Simulation summary

Crystal & System & Method & Remark & Ratio of proton to deuteron diffusivity at 100 °C & Ratio of proton to deuteron diffusivity at 200 °C & Ratio of proton to deuteron diffusivity at 300 °C & Ratio of proton to deuteron diffusivity at 400 °C \\
\hline
H interstitial in 4:2:3 (In:Ga:Zn) amorphous In-Ga-Zn oxide & 168-atom sample no. 6 & r²SCAN + transition-state theory & a learned potential made the glass; not checked against measurements & 1.7 & 1.5 & 1.5 & 1.4 \\
interstitial H in amorphous Ga-Zn oxide (Ga:Zn = 1:2) & 156-atom sample no. 7 & r²SCAN + transition-state theory & a learned potential made the glass; not checked against measurements & 1.4 & 1.5 & 1.4 & 1.4 \\
H interstitial in 3:1:2 (In:Ga:Zn) amorphous In-Ga-Zn oxide & 168-atom sample no. 5 & r²SCAN + transition-state theory & a learned potential made the glass; not checked against measurements & 1.8 & 1.7 & 1.6 & 1.6 \\
interstitial hydrogen in amorphous indium zinc oxide (In:Zn = 1:1) & 162-atom sample no. 2 & r²SCAN + transition-state theory & a learned potential made the glass; not checked against measurements & 3.5 & 2.6 & 2.1 & 1.9 \\